Simulation summary

formula	system	theory	remark	result
thermal ALD of ZrAl3 on Al-terminated D023-ZrAl3(110) from ZrF4, then Al(N(CH3)2)3, then H2	doses: 10 Pa for 2 s then 100 Pa for 10 s then 100 Pa for 10 s, with 5 s purges	a mean-field microkinetic model on RPBE//rev-vdW-DF2 (worse than guessing on published processes)	this model missed its lab check; saturation is unsure, as dense layers rebuild the surface; the cycles deposit an excess of the co-reactant's metal, off the film's composition; the amount may depend on the film's assumed reach; the co-reactant alone keeps depositing its own metal	net Al growth per cycle (400 °C) 1300 atoms/nm²; net Zr growth per cycle (400 °C) 4.6 atoms/nm²
thermal ALD of Ni2Al3 on Al-terminated Ni2Al3(10-11) from NiCl2, then Al(CH3)2Cl, then H2	doses: 10 Pa for 2 s then 100 Pa for 10 s then 100 Pa for 10 s, with 5 s purges	a mean-field microkinetic model on rev-vdW-DF2 (worse than guessing on published processes)	this model missed its lab check; growth may be false or begin too cold, as the functionals may put it too far downhill; growth from the precursor alone may be false; no growth of Ni2Al3, with solid C favoured; not yet steady; growth may be false, as a reactant would probably just condense	net Al growth per cycle (200 °C) 0.039 atoms/nm²; net Ni growth per cycle (200 °C) 0.040 atoms/nm²
thermal ALD of CuAl on Al/Cu-terminated η2-CuAl(001) (axes b < c < a) from Cu(dmap)2, then Al(C2H5)3	doses: 10 Pa for 2 s then 100 Pa for 10 s, with 5 s purges, dmap: 1-dimethylamino-2-propoxide	a mean-field microkinetic model on r2SCAN+rVV10//rev-vdW-DF2 (worse than guessing on published processes)	this model missed its lab check; growth from the precursor alone may be false; the precursor already loosens a ligand as it lands; the model has no sink for the precursor's carbon, so any that stays limits growth; saturation is unsure, as dense layers rebuild the surface; no growth of CuAl; that may be false, as this functional puts deposition too far uphill	net Al growth per cycle (100 °C) 0.00 atoms/nm²; net Cu growth per cycle (100 °C) 0.00 atoms/nm²
thermal ALD of NiAl on Al-terminated NiAl(100) from NiCl2, then Al(C2H5)3	doses: 10 Pa for 2 s then 100 Pa for 10 s, with 5 s purges	a mean-field microkinetic model on rev-vdW-DF2 (worse than guessing on published processes)	this model missed its lab check; depends on steps whose barriers are unknown; growth may be false or begin too cold, as the functionals may put it too far downhill; growth from the precursor alone may be false; by-products leave only because the model's crowding weakens their binding; growth, with solid C favoured; the co-reactant alone keeps depositing its own metal; growth may be false, as a reactant would probably just condense	net Al growth per cycle (100 °C) 12 atoms/nm²; net Ni growth per cycle (100 °C) 11 atoms/nm²
thermal ALD of CuAl2 on Al/Cu-terminated θ-CuAl2(101) from Cu(P(CH3)3)(acac), then AlH3(N(CH3)3)	doses: 10 Pa for 2 s then 100 Pa for 10 s, with 5 s purges, acac: acetylacetonate	a mean-field microkinetic model on r2SCAN+rVV10//rev-vdW-DF2 (worse than guessing on published processes)	this model missed its lab check; growth from the precursor alone may be false; the precursor already loosens a ligand as it lands; the model has no sink for the precursor's carbon, so any that stays limits growth; saturation is unsure, as dense layers rebuild the surface; the cycles deposit an excess of the co-reactant's metal, with solid Al2O3 favoured; the co-reactant alone keeps depositing its own metal	net Al growth per cycle (100 °C) 4100 atoms/nm²; net Cu growth per cycle (100 °C) 0.018 atoms/nm²